Compound, Symmetry, Theory, Remark, net magnetization [Bohr magnetons per atom]
Sr3In2O6, No. 167, r2SCAN, -, 0.00
Co2GaGeSb, No. 156, r2SCAN, -, 0.00
Ba2RuH6, No. 225, r²SCAN+rVV10, -, 0.00
TcSi2, No. 139, r2SCAN, -, 0.00
Ba3Al12S20, No. 31, r2SCAN, -, 0.00
Y5Zr3N8, No. 166, r²SCAN+rVV10, -, 0.00
CsCeZnS3, No. 63, r2SCAN, -, 0.00
Bi2BeV2O9, Cmc21, r²SCAN+rVV10, -, 0.00
Ba2WO5, No. 62, HSE06, -, 0.00
Ta7Si5As6S, No. 115, LDA, -, 0.00
LiVSiO4, No. 62, HSE06, the magnetic order is undecided, 0.29
KNa2Cu2AgP2, No. 13, r2SCAN, -, 0.00
NaTiTa2N4, R-3m, r2SCAN, -, 0.00
LuAuAl2, No. 123, PBEsol, -, 0.00
PbS4, No. 92, r²SCAN+rVV10, -, 0.00
LiYC3Te2, No. 11, r²SCAN+rVV10, -, 0.00
Ta8SnBi, No. 99, r²SCAN+rVV10, -, 0.00
NaY11C6, No. 156, r2SCAN, the magnetic order is undecided, 0.11
Y5GaTe4, C2/m, r²SCAN+rVV10, -, 0.00
Li8Co8C32O31Se, No. 160, r2SCAN, -, 0.00
Ru2GaAs, P21, r²SCAN+rVV10, -, 0.00
Ga2SbSe2, No. 166, r²SCAN+D4, -, 0.00
CrTe3O12, No. 4, r²SCAN+rVV10, -, 0.00
FeW17S36, No. 38, r²SCAN+rVV10, the magnetic order is undecided, 0.04
In2(CN2)3, No. 5, r2SCAN, -, 0.00
Sc2HfFe5Co, No. 164, r2SCAN, -, 1.15
ordered W0.6Mo0.4O3, No. 62, r²SCAN+U+rVV10, -, 0.00
LiTl5Ag4S10, No. 82, r²SCAN+rVV10, -, 0.00
RbDyO2, No. 194, HSE06, 4f moments left out, 0.00
Zn9B2N8, P213, r2SCAN, -, 0.00
Sr2InGaO5, No. 46, HSEsol, -, 0.00
PdTi8Ge4Te8, No. 166, r2SCAN, -, 0.00